## amorphous HfO2 with 6.7 OH per nm², tris(methylcyclopentadienyl)yttrium adsorbed on a full inhibitor layer of butanethiol (bound by BuSH + OH* → C4H9S* + H2O; 3.3 per nm²), 1.19 nm² cell
r²SCAN+rVV10 results
remark: crowded by its periodic images; one patch of a glass that a learned potential made
shortest distance from the molecule's Y to an inhibitor's H: 3.12 Å
height of the precursor's Y above the undisturbed layer's top heavy atom: 0.8 Å
net Bader charge of the adsorbed molecule: 0.01 e